Calculations on Cs2MgZnCl6 [Fm-3m] with HSE06 yield a cell volume per atom of 26.0 Å³/atom.
With r²SCAN+rVV10, we obtain for Nb₅Ni₄P₄ [I4/m, No. 87] a net magnetic moment μ of 0.00 Bohr magnetons per atom.
With r2SCAN, we obtain for Sr(ClO₂)(IO₃) [Cm, No. 8] a net magnetic moment μ of 0.00 Bohr magnetons per atom.
With a calculation of effective masses (r²SCAN on HSE06's structure, without spin-orbit coupling), we obtain for ordered ZnSe₀.₂S₀.₈ [Imm2, No. 44] a mean hole effective mass mh* of 0.60 m₀, a DOS effective mass of electrons mde of 0.181 m₀, a m*e along the lightest axis of 0.186 m₀, an electron effective mass in the heaviest direction of 0.187 m₀, an energy of the next band above the CBM at the same k-point, relative to the CBM of 1.69 eV and a valence-band DOS effective mass of 1.427 m₀.
With r2SCAN, we obtain for InSb2Te [R-3m] a net magnetic moment μ of 0.00 Bohr magnetons per atom.
Calculations on Mg₆NiSi₂ [P6̄2m, No. 189] with PBE yield a cell volume per atom of 18.4 Å³/atom.
With r2SCAN, we obtain for BaUO₂Br₆ [P2₁, No. 4] a cell volume per atom of 34.0 Å³/atom.
With r²SCAN, of the electrons alone, at long wavelengths, we obtain for Cs₂PO₃ [C2/m, No. 12] a RI of 1.603 and a birefringence Δn of 0.038.
With r²SCAN+rVV10, we obtain for LuTiO₃I [C2/m, No. 12] (remark: without LO-TO splitting) a highest-frequency Γ mode without LO–TO splitting of 785 cm-1.
With r2SCAN, we obtain for SrPd2Ge2 [I4/mmm] a spectral bandwidth of optical hyperbolicity of 0.00 eV, a CIELAB chroma of 18, a lightness in CIE L*a*b* colour space of 75, a colour coordinate a* of 5, a b* of 17 and a plasma energy (minimum over polarisation directions) of 5.36 eV.
With r2SCAN, we obtain for ThVN3 [Ima2] a cell volume per atom of 11.8 Å³/atom.
With r²SCAN+rVV10, we obtain for PbInCl₃ [R3c, No. 161] a mass density of 4.93 g/cm^3, a formation energy ΔEcp relative to the most competing phases of 55 meV per atom and a cohesive energy of 3.16 eV atom⁻¹.